1. GaGe2SbTe6 [P-31c, #163]: r2SCAN's bands fitted to HSE06's (with spin-orbit coupling) band gap of the bands used, in HSE06 with spin-orbit coupling 0.73 eV